Computed values

BaPd2S4(20-1) (P2_1/m) / r²SCAN / surface energy: 0.40 J/m^2
rock-salt ScAs (Fm-3m) / r²SCAN / G: 61 GPa / elastic modulus: 150 GPa